Simulation summary

Task: estimate the r2SCAN result for tetragonal CuMg₂AlSe₄ in I4̄2m, #121 (remark: signs depend on the cell's orientation).
Answer: piezoelectric stress constant (e14) -0.21 C/m² and piezoelectric stress constant (e36) -0.11 C/m²

Task: estimate the r2SCAN+rVV10 and r2SCAN result for hexagonal KSnAs in P6₃mc, #186 (remark: signs depend on the cell's orientation).
Answer: piezoelectric stress constant (e15) -0.18 C/m², piezoelectric stress constant (e31) -0.18 C/m² and piezoelectric stress constant (e33) -0.08 C/m²

Task: estimate the r2SCAN+rVV10 and r2SCAN result for tetragonal BaTe₃ in P4̄2₁m, #113 (remark: signs depend on the cell's orientation).
Answer: piezoelectric stress constant (e14) -0.02 C/m² and piezoelectric stress constant (e36) 0.09 C/m²

Task: estimate the r2SCAN result for alpha-B2O3 in P3121 (remark: signs depend on the cell's orientation).
Answer: piezoelectric stress constant (e11) -0.20 C/m² and piezoelectric stress constant (e14) 0.09 C/m²

Task: estimate the r2SCAN result for Hf3SnO8 in P2 (remark: signs depend on the cell's orientation).
Answer: piezoelectric stress constant (e34) -0.25 C/m² and piezoelectric stress constant (e36) 0.11 C/m²

Task: estimate the r2SCAN+U and HSE06 result for rhombohedral ZnMnIn₂O₆ in R3, #146 (remark: signs depend on the cell's orientation).
Answer: piezoelectric stress constant (e11) 0.39 C/m², piezoelectric stress constant (e14) -0.14 C/m², piezoelectric stress constant (e15) 0.57 C/m², piezoelectric stress constant (e22) 0.21 C/m², piezoelectric stress constant (e31) 1.08 C/m² and piezoelectric stress constant (e33) 2.19 C/m²

Q: What does r2SCAN+U and HSE06 give for trigonal FeZrSbO₆ in P312, #149 (remark: signs depend on the cell's orientation)?
A: The piezoelectric stress constant (e14) is 0.02 C/m² and the piezoelectric stress constant (e22) is -0.01 C/m².

Task: estimate the r2SCAN+rVV10 and r2SCAN result for KLaSiS4 in P21 (remark: signs depend on the cell's orientation).
Answer: piezoelectric stress constant (e34) -0.04 C/m² and piezoelectric stress constant (e36) 0.04 C/m²

Task: estimate the r2SCAN+rVV10 and r2SCAN result for rhombohedral Ag₃TaSe₃S in R3m, #160 (remark: signs depend on the cell's orientation).
Answer: piezoelectric stress constant (e15) 0.03 C/m², piezoelectric stress constant (e22) 0.04 C/m², piezoelectric stress constant (e31) 0.03 C/m² and piezoelectric stress constant (e33) -0.07 C/m²

Task: estimate the r2SCAN+U and HSE06 result for rhombohedral Bi₂NiPtO₆ in R3, #146 (remark: signs depend on the cell's orientation).
Answer: piezoelectric stress constant (e11) -0.19 C/m², piezoelectric stress constant (e14) 0.21 C/m², piezoelectric stress constant (e15) 1.09 C/m², piezoelectric stress constant (e22) 1.25 C/m², piezoelectric stress constant (e31) 1.46 C/m² and piezoelectric stress constant (e33) 2.53 C/m²

Task: estimate the r2SCAN+rVV10 and r2SCAN result for tetragonal MgGaAlSe₄ in I4̄, #82 (remark: signs depend on the cell's orientation).
Answer: piezoelectric stress constant (e14) 0.14 C/m², piezoelectric stress constant (e15) -0.01 C/m², piezoelectric stress constant (e31) -0.03 C/m² and piezoelectric stress constant (e36) 0.22 C/m²

Q: What does r2SCAN+U and HSE06 give for tetragonal Zn₃MnFe₈O₁₆ in P4̄m2, #115 (remark: signs depend on the cell's orientation)?
A: The piezoelectric stress constant (e15) is 0.09 C/m² and the piezoelectric stress constant (e31) is 0.10 C/m².

Q: What does r2SCAN+U and PBEsol+U give for triclinic V₃S₅ in P1, #1 (remark: signs depend on the cell's orientation)?
A: The piezoelectric stress constant (e31) is -0.16 C/m², the piezoelectric stress constant (e32) is 0.39 C/m², the piezoelectric stress constant (e33) is 0.44 C/m², the piezoelectric stress constant (e34) is -0.29 C/m², the piezoelectric stress constant (e35) is -0.22 C/m² and the piezoelectric stress constant (e36) is -0.26 C/m².

Q: What does r2SCAN give for MgZnO2 in Pmc21 (remark: signs depend on the cell's orientation)?
A: The piezoelectric stress constant (e15) is 0.45 C/m², the piezoelectric stress constant (e24) is 0.45 C/m², the piezoelectric stress constant (e31) is 0.63 C/m², the piezoelectric stress constant (e32) is 0.63 C/m² and the piezoelectric stress constant (e33) is -1.45 C/m².

Q: What does r2SCAN give for rhombohedral Mg₂HfSnO₆ in R3, #146 (remark: signs depend on the cell's orientation)?
A: The piezoelectric stress constant (e11) is -0.01 C/m², the piezoelectric stress constant (e14) is -0.04 C/m², the piezoelectric stress constant (e15) is 0.29 C/m², the piezoelectric stress constant (e22) is 0.24 C/m², the piezoelectric stress constant (e31) is -0.53 C/m² and the piezoelectric stress constant (e33) is -0.47 C/m².

Task: estimate the r2SCAN+rVV10 and r2SCAN result for orthorhombic ordered Mg₀.₅Zn₀.₅Te in Pmc2₁, #26 (remark: signs depend on the cell's orientation).
Answer: piezoelectric stress constant (e15) -0.08 C/m², piezoelectric stress constant (e24) -0.07 C/m², piezoelectric stress constant (e31) -0.07 C/m², piezoelectric stress constant (e32) -0.08 C/m² and piezoelectric stress constant (e33) 0.08 C/m²

Task: estimate the r2SCAN+rVV10 and r2SCAN result for rhombohedral Zn₂In₂S₅ in R3m, #160 (remark: signs depend on the cell's orientation).
Answer: piezoelectric stress constant (e15) -0.11 C/m², piezoelectric stress constant (e22) -0.03 C/m², piezoelectric stress constant (e31) -0.20 C/m² and piezoelectric stress constant (e33) -1.10 C/m²

Q: What does r2SCAN+rVV10 and r2SCAN give for tetragonal AgCd₂InS₄ in I4̄2m, #121 (remark: signs depend on the cell's orientation)?
A: The piezoelectric stress constant (e14) is -0.35 C/m² and the piezoelectric stress constant (e36) is -0.33 C/m².

Task: estimate the r2SCAN result for monoclinic BaW₂TeO₉ in P2₁, #4 (remark: signs depend on the cell's orientation).
Answer: piezoelectric stress constant (e14) 0.40 C/m², piezoelectric stress constant (e16) 0.45 C/m², piezoelectric stress constant (e21) 0.35 C/m², piezoelectric stress constant (e22) 0.76 C/m², piezoelectric stress constant (e23) 0.16 C/m² and piezoelectric stress constant (e25) 0.20 C/m²

Task: estimate the r2SCAN result for tetragonal AgCuCdSiSe₄ in I4̄, #82 (remark: signs depend on the cell's orientation).
Answer: piezoelectric stress constant (e14) 0.21 C/m², piezoelectric stress constant (e15) -0.03 C/m², piezoelectric stress constant (e31) -0.02 C/m² and piezoelectric stress constant (e36) 0.13 C/m²

Q: What does r2SCAN+U+rVV10 and HSE06 give for triclinic Fe₃(SO₄)₂(OH)₅·2H₂O in P1, #1 (remark: signs depend on the cell's orientation)?
A: The piezoelectric stress constant (e11) is -0.11 C/m², the piezoelectric stress constant (e12) is 0.12 C/m², the piezoelectric stress constant (e13) is 0.22 C/m², the piezoelectric stress constant (e14) is -0.04 C/m², the piezoelectric stress constant (e15) is 0.26 C/m² and the piezoelectric stress constant (e16) is 0.04 C/m².

Q: What does r2SCAN give for triclinic Ag₆SeSF₂ in P1, #1 (remark: signs depend on the cell's orientation)?
A: The piezoelectric stress constant (e21) is 0.10 C/m², the piezoelectric stress constant (e22) is 0.14 C/m², the piezoelectric stress constant (e23) is 0.14 C/m², the piezoelectric stress constant (e24) is 0.04 C/m², the piezoelectric stress constant (e25) is -0.03 C/m² and the piezoelectric stress constant (e26) is -0.13 C/m².

Task: estimate the r2SCAN result for triclinic Ag₃Cu₃P₂S₈ in P1, #1 (remark: signs depend on the cell's orientation).
Answer: piezoelectric stress constant (e31) -0.01 C/m², piezoelectric stress constant (e32) 0.03 C/m², piezoelectric stress constant (e33) -0.01 C/m², piezoelectric stress constant (e34) -0.02 C/m², piezoelectric stress constant (e35) -0.17 C/m² and piezoelectric stress constant (e36) 0.01 C/m²

Q: What does r2SCAN+rVV10 and r2SCAN give for monoclinic CaGeTe₂ in Pm, #6 (remark: signs depend on the cell's orientation)?
A: The piezoelectric stress constant (e11) is -0.55 C/m², the piezoelectric stress constant (e12) is 0.20 C/m², the piezoelectric stress constant (e13) is -0.24 C/m², the piezoelectric stress constant (e15) is 0.00 C/m², the piezoelectric stress constant (e24) is 0.37 C/m² and the piezoelectric stress constant (e26) is -1.35 C/m².

Q: What does r2SCAN+rVV10 and r2SCAN give for triclinic ZnGa₂TeSe₃ in P1, #1 (remark: signs depend on the cell's orientation)?
A: The piezoelectric stress constant (e31) is -0.01 C/m², the piezoelectric stress constant (e32) is 0.02 C/m², the piezoelectric stress constant (e33) is 0.00 C/m², the piezoelectric stress constant (e34) is 0.01 C/m², the piezoelectric stress constant (e35) is 0.04 C/m² and the piezoelectric stress constant (e36) is -0.09 C/m².

Task: estimate the r2SCAN result for CaP2N4 in Cc (remark: signs depend on the cell's orientation).
Answer: piezoelectric stress constant (e31) -0.80 C/m², piezoelectric stress constant (e32) -0.33 C/m², piezoelectric stress constant (e33) 0.47 C/m² and piezoelectric stress constant (e35) 0.20 C/m²

Task: estimate the r2SCAN+U and HSE06 result for SrLa2Fe2O7 in I4mm (remark: signs depend on the cell's orientation).
Answer: piezoelectric stress constant (e15) -0.94 C/m², piezoelectric stress constant (e31) 0.11 C/m² and piezoelectric stress constant (e33) -2.09 C/m²

Q: What does r2SCAN give for LiAlGe in F-43m (remark: signs depend on the cell's orientation)?
A: The piezoelectric stress constant (e14) is 0.52 C/m².

Q: What does r2SCAN+rVV10 and r2SCAN give for Bi2OSe2 in Cmc21 (remark: signs depend on the cell's orientation)?
A: The piezoelectric stress constant (e15) is -1.11 C/m², the piezoelectric stress constant (e24) is -0.20 C/m², the piezoelectric stress constant (e31) is -0.74 C/m², the piezoelectric stress constant (e32) is -0.16 C/m² and the piezoelectric stress constant (e33) is -1.30 C/m².

Task: estimate the r2SCAN+rVV10 and r2SCAN result for monoclinic ordered ZnTe₀.₅Se₀.₅ in Cm, #8 (remark: signs depend on the cell's orientation).
Answer: piezoelectric stress constant (e11) 0.00 C/m², piezoelectric stress constant (e12) 0.01 C/m², piezoelectric stress constant (e13) 0.02 C/m², piezoelectric stress constant (e15) 0.00 C/m², piezoelectric stress constant (e24) 0.02 C/m² and piezoelectric stress constant (e26) 0.01 C/m²

Task: estimate the r2SCAN+rVV10 and r2SCAN result for orthorhombic ZrSnTe₄ in Cmc2₁, #36 (remark: signs depend on the cell's orientation).
Answer: piezoelectric stress constant (e15) 0.02 C/m², piezoelectric stress constant (e24) 0.21 C/m², piezoelectric stress constant (e31) 0.03 C/m², piezoelectric stress constant (e32) 0.11 C/m² and piezoelectric stress constant (e33) 0.18 C/m²

Q: What does r2SCAN+rVV10 and r2SCAN give for BiAs2S4 in P1 (remark: signs depend on the cell's orientation)?
A: The piezoelectric stress constant (e11) is -0.46 C/m², the piezoelectric stress constant (e12) is -0.15 C/m², the piezoelectric stress constant (e13) is 0.10 C/m², the piezoelectric stress constant (e14) is -0.06 C/m², the piezoelectric stress constant (e15) is -0.52 C/m² and the piezoelectric stress constant (e16) is -0.29 C/m².